Formula, Space group, Case, Functional, E_f [eV]
RuCoAl2, P4/mmm, "neutral Co monovacancy, relative to the pure elements, supercell of 32 atoms", MACE-MPA-0 (machine-learned potential), 1.2